DFT results

1. γ-TiAl [P4/mmm], +1.5% uniaxial strain along [110]: r2SCAN lowest optical phonon frequency at Γ (imaginary shown as negative) 272.9 cm-1
2. CsKBi3 [Fmmm]: PBEsol lowest optical phonon frequency at Γ (imaginary shown as negative) 11.81 cm-1